DFT results

Within r²SCAN, the indium-nitrogen pair (In_{Sn}–N_{O}) in rutile SnO2 (charge +4, C1 symmetry, local vibrational mode: the highest of 4, mainly a stretch of O-N) is found to have a fraction of the mode's kinetic energy localized on the defect's N atom of 0.52, a modal KE fraction (O neighbour, 1.26 Å from defect N) of 0.37, a modal KE fraction (O neighbour, 1.28 Å from defect N) of 0.11 and an angle of the mode eigenvector to the crystallographic c axis at the defect's nitrogen atom of 55 deg.

Within r²SCAN, the chlorine-magnesium pair (Cl_{C}–Mg_{Si}) in 4H-SiC (space group P63mc) (4H polytype, charge 0, C1 symmetry, local vibrational mode: the only one, mostly of atoms other than the defect's Mg) (remark: may lie within the host's longitudinal optical band) is found to have a fraction of the mode's kinetic energy on a C atom 2.02 Å from the defect's Mg atom (larger fraction of 2 such atoms) of 0.24 and a fraction of the mode's kinetic energy on a C atom 2.02 Å from the defect's Mg atom (smaller fraction of 2 such atoms) of 0.23.